When Si-terminated Mo3Si(110) with an adlayer of Mo atoms (supercell area of 1.35 nm²) is calculated with RPBE//rev-vdW-DF2 (remark: not checked against measurements; lies above a mixture of thinner and denser layers in rev-vdW-DF2), the mean formation energy per adsorbate (14.8 per nm², against Mo(s)) is 0.44 eV.
When CH3O overlayer on θ-CuAl2(001) with Al termination (supercell area of 1.46 nm²) is calculated with r²SCAN+rVV10//rev-vdW-DF2 (remark: not checked against measurements; the surface itself rearranges; at best metastable in rev-vdW-DF2), the mean formation energy per adsorbate (8.9 per nm², against CH4(g), H2O(g) and H2(g)) is -0.28 eV.
We ran r²SCAN+rVV10//rev-vdW-DF2 on an adlayer of CH on Al/Sc-terminated Al3Sc(111) (1.16 nm² cell) (remark: not checked against measurements; the surface itself rearranges; may be too high, as it was run without spin; may be far too high, as forms that rebuild the surface were set aside) and found that its mean formation energy per adsorbate (8.6 per nm², against CH4(g) and H2(g)) is 1.26 eV.
We ran r²SCAN+rVV10//rev-vdW-DF2 on an adlayer of atomic Cl on Al/Ru-terminated RuAl(110) (1.01 nm² cell) (remark: not checked against measurements; at best metastable in rev-vdW-DF2; a forced packing, past saturation; lies above a mixture of thinner and denser layers in rev-vdW-DF2; the slab's lower magnetic state isn't used) and found that its mean formation energy per adsorbate (12.8 per nm², against Cl2(g)) is -1.60 eV.
We ran r²SCAN+rVV10//rev-vdW-DF2 on an adlayer of atomic F on Si/Ti-terminated Ti5Si3(0001) (1.44 nm² cell) (remark: not checked against measurements; run without spin, with rev-vdW-DF2's change with spin added; the program warned about an electronic state) and found that its mean formation energy per adsorbate (0.7 per nm², against F2(g)) is -5.59 eV and its mean formation energy per adsorbate (2.1 per nm², against F2(g)) is -5.59 eV.
We ran RPBE//rev-vdW-DF2 on cyclopentadienyl adsorbates on the Al/Ir-terminated IrAl(110) surface (supercell area of 1.79 nm²) (remark: not checked against measurements; lies above a mixture of thinner and denser layers in rev-vdW-DF2) and found that its mean formation energy per adsorbate (3.4 per nm², against CH4(g) and H2(g)) is 6.99 eV.
When CH3O-covered Al-terminated Al3Ta(110) (supercell area of 1.4 nm²) is calculated with rev-vdW-DF2 (remark: not checked against measurements), the mean formation energy per adsorbate (0.7 per nm², against CH4(g), H2O(g) and H2(g)) is -0.44 eV, the mean formation energy per adsorbate (2.9 per nm², against CH4(g), H2O(g) and H2(g)) is -0.50 eV, the mean formation energy per adsorbate (4.3 per nm², against CH4(g), H2O(g) and H2(g)) is -0.43 eV, the mean formation energy per adsorbate (5.7 per nm², against CH4(g), H2O(g) and H2(g)) is -0.38 eV, the mean formation energy per adsorbate (7.2 per nm², against CH4(g), H2O(g) and H2(g)) is -0.30 eV and the mean formation energy per adsorbate (8.6 per nm², against CH4(g), H2O(g) and H2(g)) is -0.22 eV.
When an adlayer of atomic N on Hf/N-terminated HfN(100) (1.03 nm² cell) is calculated with r²SCAN+rVV10//rev-vdW-DF2 (remark: not checked against measurements; the surface itself rearranges; the program warned about an electronic state; may be far too high, as forms that rebuild the surface were set aside), the mean formation energy per adsorbate (5.8 per nm², against N2(g)) is 0.18 eV, the mean formation energy per adsorbate (7.8 per nm², against N2(g)) is 0.26 eV and the mean formation energy per adsorbate (9.7 per nm², against N2(g)) is 0.29 eV.